Calculated properties

crystal; space group; case; measured; method; remark; γ_surf [J/m²]
cubic Na2O4W; -; (100) surface plane; -; DFT-r2SCAN; may be polar; 1.40
Al7As3P2S3; Pmc2_1; (010) surface plane; -; r²SCAN+rVV10; -; 0.78
CsTh2As2P; P3m1; (0001) surface; -; r²SCAN+rVV10; -; 0.51
alpha-Ta; -; (100) surface plane; Ta (bcc, Im-3m): mean surface energy 2.8 J/m²; r²SCAN+rVV10; -; 2.99
Al12CdO24Sn5; P1; (10-2) surface plane; -; DFT-r2SCAN; -; 0.98
Fe3Ga2; I4/mmm; (103) surface plane; -; DFT-r2SCAN; -; 1.59
Mn2NbGa; Cmcm; (010) surface; -; DFT-r2SCAN; -; 1.47
HfNZr3; Pmn2_1; (021) surface plane; -; DFT-r2SCAN; -; 1.94